DFT results

Within r2SCAN's bands with HSE06's correction to the gap (with spin-orbit coupling), MgHg2Te3 (Cc) (temperature: 300, doping: 20) is found to have a calculated bandgap including spin-orbit coupling (negative if the bands overlap) of 0.81 eV.

KAlSb4 (Pnma) (temperature: 300, doping: 20) was studied in r2SCAN's bands with HSE06's correction to the gap (with spin-orbit coupling), where its calculated bandgap including spin-orbit coupling (negative if the bands overlap) equals 0.64 eV.